| Compound | Theory | Remark | net Bader charge of the adsorbate [e] | Work-function difference between the surface with and without the adsorbate, one adsorbate per 1.03 nm² [eV] | Highest adsorbate normal-mode frequency (harmonic approximation) [cm⁻¹] |
|---|---|---|---|---|---|
| Hf(NH2)(HI)I2* on Hf/N-terminated HfN(100) | rev-vdW-DF2 | the program warned about an electronic state | -0.76 | 1.13 | 3417 |